According to r2SCAN meta-GGA, the (100) tetragonal NiIrO4 surface (space group I4_1md) (O termination above NiIrO2) has a mean in-plane tensile surface stress of 0.7 N/m.
According to r2SCAN meta-GGA, the (110) cubic ErPtSb surface (space group F-43m) (ErPtSb termination above ErPtSb) (remark: 4f levels left out) has a mean in-plane tensile surface stress of 1.3 N/m.
At the r2SCAN meta-GGA level, the (100) tetragonal LaRuSi3 surface (space group I4mm) (LaRuSi3 termination above LaRuSi3) shows a mean in-plane tensile surface stress of 2.3 N/m.
According to r2SCAN+rVV10, the (20-1) monoclinic Sb3Se4 surface (space group C2/m) (Sb termination above Se) has a mean in-plane tensile surface stress of 0.6 N/m.
According to r2SCAN meta-GGA, the (001) surface of Ca5Si4 (space group C2/m) (ending in half a plane of Ca over CaSi) has a mean in-plane tensile surface stress of 1.4 N/m.
According to r2SCAN meta-GGA, the (0001) rhombohedral FeRh4Ge2 surface (space group R-3m) (Rh termination above Ge) has a mean in-plane tensile surface stress of 0.0 N/m.
According to r2SCAN+rVV10, the (001) monoclinic CsGaTe2 surface (space group C2/c) (2 Te termination above Cs) has a mean in-plane tensile surface stress of 0.1 N/m.
According to r2SCAN meta-GGA, the (001) orthorhombic YIrSi2 surface (space group Immm) (half a layer of Y termination above 2 Si) has a mean in-plane tensile surface stress of -0.8 N/m.
According to r2SCAN meta-GGA, the (210) orthorhombic TaIrSi surface (space group Pnma) (Si termination above Ta) has a mean in-plane tensile surface stress of 3.6 N/m.
At the r2SCAN meta-GGA level, the (100) surface of IrSb2 (space group P21/c) (ending in Sb over Ir) shows a mean in-plane tensile surface stress of 0.5 N/m.
According to r2SCAN meta-GGA, the (111) cubic Sc3ZnN surface (space group Pm-3m) (half a layer of N termination above Sc3Zn) has a mean in-plane tensile surface stress of -0.1 N/m.
At the r2SCAN+rVV10 level, the (010) surface of AuSnF6 (space group P-1) (ending in F over F and F) shows a mean in-plane tensile surface stress of 0.2 N/m.
According to r2SCAN meta-GGA, the (100) surface of AuIn2 (space group P21/m) (ending in In over In, Au, Au, In, In, In, In and Au) has a mean in-plane tensile surface stress of -0.1 N/m.
According to r2SCAN+rVV10, the (100) LaIrSi-type BaPtAs surface (As termination above Ba) has a mean in-plane tensile surface stress of 1.1 N/m.
At the r2SCAN+rVV10 level, the (012) triclinic BaSbSe2F surface (space group P-1) (SbSe (out of SbSe2) termination above Se (out of SbSe2) and Ba) shows a mean in-plane tensile surface stress of 0.1 N/m.
At the r2SCAN meta-GGA level, the (100) orthorhombic CaMg2Pt surface (space group Pnma) (Ca termination above Pt) shows a mean in-plane tensile surface stress of 0.2 N/m.
At the r2SCAN meta-GGA level, the (001) surface of BaIr2Si2 (space group P21/c) (ending in half a plane of Ba over Ir, Si, Ir, Si, Si, Ir, Si, Ir, 2 Ba and Ir) shows a mean in-plane tensile surface stress of 0.4 N/m.
According to r2SCAN+rVV10, the (0001) anti-La2O3-type Mg3Sb2 surface (Mg termination above Sb) has a mean in-plane tensile surface stress of 0.1 N/m.
According to r2SCAN meta-GGA, the (11-1) monoclinic CaMg5Se6 surface (space group C2/m) (Se termination above 2 Mg) has a mean in-plane tensile surface stress of -0.1 N/m.
According to r2SCAN meta-GGA, the (10-10) surface of NdMgPt (space group P-62m) (ending in Nd over Pt) has a mean in-plane tensile surface stress of 0.3 N/m.
At the r2SCAN meta-GGA level, the (10-2) surface of δ-Y2S3 (space group P21/m) (ending in S over S and 2 S) shows a mean in-plane tensile surface stress of 1.8 N/m.
According to r2SCAN meta-GGA, the (100) tetragonal FeNi8 surface (space group I4/mmm) (3 Ni termination above FeNi2) has a mean in-plane tensile surface stress of 2.0 N/m.
According to r2SCAN meta-GGA, the (001) monoclinic EuGa surface (space group C2/m) (Eu termination above Eu and 2 Ga) has a mean in-plane tensile surface stress of 0.5 N/m.
According to r2SCAN meta-GGA, the (110) orthorhombic Nb3B3C surface (space group Cmcm) (Nb termination above Nb and C) has a mean in-plane tensile surface stress of 1.4 N/m.